First-principles data

formula & space group & system & functional & remark & result \\
\hline
anatase TiO2 with 2 Lu for Ti and 1 O vacancy in 12 formula units & - & lowest arrangement found, stress-free, space group P1, the ideal anatase cell's axes a ≤ b & r2SCAN+rVV10 & not checked against measurements & lattice parameter along the a axis 3.783 angstrom; b 3.857 angstrom; lattice constant c 9.937 angstrom; volume per f.u. 36.25 Å^3; greatest deviation of any interaxial angle from 90° 0.4 degrees \\
hcp Ru (10$\bar{1}$7)[1$\bar{2}$10] symmetric tilt boundary & - & - & r2SCAN & this method missed its lab check & GBE 1.738 J m⁻²; ΔV/A 0.24 angstrom \\
(CH3)2NNH2 adsorbed on Rh(111) precovered with 7.9 NH per nm² & - & 1.01 nm² cell & r2SCAN+rVV10//rev-vdW-DF2 & the same calculation in rev-vdW-DF2 missed its lab check on clean surfaces; the slab's lower magnetic state isn't used & adsorption energy ΔE$_{ads}$ (exothermic negative) -0.75 eV \\
zinc-blende GaP & No. 216 & Ga vacancy defect, charge -2, spin 1/2, about C3v symmetry, nucleus: P with 4 Ga at 2.36 to 2.39 Å, 3.83 Å from the atom with the most spin, mean of 3 alike & r2SCAN on HSE06 geometries & the isotropic part lacks core polarization & isotropic component of the phosphorus-31 hyperfine tensor 50.1 MHz; ³¹P dipolar HFC A$_{dip}$ (A∥ = A$_{iso}$ + 2A_dip) 16.5 MHz \\
aqueous cleavage of the Si-F bond of Si(OSiH3)2(OH)-F (a cluster model of fluorinated SiO2) by water & - & 3 further explicit waters, in pure water, an alternative to the lowest path found, associative path & PBE0-D3(BJ)/SMD//B3LYP-D4 & this method missed its lab check & effective activation Gibbs energy at 25 °C (maximum rise above the lowest preceding minimum, reactants included) 74.3 kJ mol⁻¹ \\
the gas-phase dissociation C2Cl4⁻ → CCl2⁻ + CCl2 & - & parent molecule: tetrachloroethylene & ωB97M-V//ωB97X-D3(BJ) & not checked against measurements & 0 K dissociation energy 3.88 eV \\
Mn + F⁺ dissociation channel of gas-phase MnF⁺ & - & - & ωB97M-V//ωB97X-D3(BJ) & not checked against measurements & 0 K dissociation energy 13.91 eV \\
α-PbO$_{2}$-type TiO$_{2}$ co-doped with 1 Gd on Ti sites and 1 F on O sites in 8 formula units & - & lowest arrangement found, stress-free & HSE06 on r2SCAN+rVV10 geometries & the same calculation in r2SCAN+rVV10 missed its lab check; the α-PbO2-type cell is partly reconstructed; these methods wrongly put other TiO2 phases below rutile; the α-PbO2-type cell's phonons weren't tested & relative energy (rutile = 0) -16.6 meV per formula unit \\